DFT results

A (100)-oriented surface of AuIn8 (space group I4/mmm, tetragonal) (9.8 Å film) was studied in HISS (remark: doubtful), where its work function equals 3.94 eV. A (101)-oriented surface of U2SbN2 (space group I4/mmm, tetragonal) (3.6 Å film) was studied in PBEsol, where its work function equals 2.62 eV. A (100)-oriented surface of CaScTaIr2 (space group I-4m2, tetragonal) (6.5 Å film) was studied in r2SCAN, where its work function equals 3.74 eV. Within HISS, a (010)-oriented surface of ScHf2Zr3N6 (space group C2/m, monoclinic) (4.8 Å film) is found to have a work function of 3.16 eV. Within TM, a (001)-oriented surface of ScAu3 (space group Pmmn, orthorhombic) (5.0 Å film) is found to have a work function of 4.55 eV. Within PBEsol, a (11-20)-oriented surface of LaScSe2 (space group R-3m, rhombohedral) (7.9 Å film) is found to have a work function of 2.85 eV. A (0001)-oriented surface of TaRh3 (space group P63/mmc, hexagonal) (6.6 Å film) was studied in r2SCAN, where its work function equals 5.01 eV. Within HSE06, a (100)-oriented surface of TaMo10 (space group C2/m, monoclinic) (5.6 Å film) is found to have a work function of 3.66 eV. A (001)-oriented surface of WRu2 (space group I41/amd, tetragonal) (5.9 Å film) was studied in PBEsol, where its work function equals 5.00 eV. A (101) surface slab of Ti4SiBi2 (about 9 Å thick (on the ordered crystal's own axes), with Sc for the outermost Ti) was studied in PBEsol, where its work function equals 3.44 eV. Within r2SCAN+SOC, a (001)-oriented surface of Ti3W (space group Cmcm, orthorhombic) (4.4 Å film) is found to have a work function of 4.06 eV. A (100)-oriented surface of LaZnAl (space group Imm2, orthorhombic) (4.6 Å film) was studied in PBEsol, where its work function equals 3.56 eV. Within HSE06, neutral Mo(S) (next to 2 Mo and 1 Ti) in a sheet of TiMoReS6 (27-atom cell) (remark: doubtful) is found to have a work function of 5.12 eV. Within r2SCAN, a (100)-oriented surface of Sr2Pd2Ag (space group P4/mbm, tetragonal) (11.1 Å film) is found to have a work function of 2.32 eV. Within PBEsol, a (110)-oriented surface of Ca3Mg4Sc (space group P4/mmm, tetragonal) (5.3 Å film) is found to have a work function of 3.11 eV. Within HSE06, the (001) surface of Rh8Sn (space group I4/mmm) (3.8 Å film) is found to have a work function of 5.03 eV. A (001) surface slab of Fe2Pt (about 11 Å thick, with Cu for the outermost Fe) was studied in HSE06 (remark: doubtful), where its work function equals 4.56 eV. A (110)-oriented surface of Zr3Fe2Cu (space group P4/mmm, tetragonal) (8.8 Å film) was studied in LDA, where its work function equals 4.23 eV. Within HSE12, the (10-11) surface of MgNi4P2 (space group R-3m) (9.7 Å film) is found to have a work function of 4.67 eV. A (010)-oriented surface of Ir6Zn5Ge (space group Cmmm, orthorhombic) (12.7 Å film) was studied in HSE06, where its work function equals 4.89 eV. When TiSi2 (Fddd) is measured, the work function is 3.95 eV. Within LDA, a (0001)-oriented surface of hexagonal C40 titanium disilicide (10.9 Å film) is found to have a work function of 3.93 eV. Within HSE06, a (100)-oriented surface of Pt5Cu (space group C2/m, monoclinic) (11.6 Å film) is found to have a work function of 5.88 eV. A (010)-oriented surface of Mg3Ag2Ga9 (space group C2/m, monoclinic) (9.6 Å film) was studied in r2SCAN+SOC, where its work function equals 4.44 eV. A (010)-oriented surface of Hf2S3 (space group C2/m, monoclinic) (21.2 Å film) was studied in HSE03, where its work function equals 3.90 eV. A (110)-oriented surface of HfPtCuIn (space group F-43m, cubic) (6.8 Å film) was studied in LDA, where its work function equals 4.35 eV. A (311)-oriented surface of fluorite-type PtSn2 (space group Fm-3m, cubic) (5.8 Å film) was studied in r2SCAN (remark: doubtful), where its work function equals 4.53 eV. A (10-10)-oriented surface of LaScPd2Ga2 (space group P-3m1, trigonal) (3.8 Å film) was studied in r2SCAN, where its work function equals 4.14 eV. Within vdW-DF, a (100)-oriented surface of Ru2CuO6 (space group P42/mnm, tetragonal) (6.7 Å film) (remark: doubtful) is found to have a work function of 6.15 eV. A (001)-oriented surface of Ba2TaO4 (space group I4/mmm, tetragonal) (6.6 Å film) was studied in HISS, where its work function equals 2.53 eV. Within LDA, a (11-20) surface slab of SrAgCu (about 11 Å thick) is found to have a work function of 3.45 eV. Within LDA, a (100) film of Ta4N5 (about 14 Å thick, with O for the outermost N) is found to have a work function of 2.97 eV. A (10-10)-oriented surface of HfNb2C3 (space group P-3m1, trigonal) (5.5 Å film) was studied in LDA, where its work function equals 4.54 eV.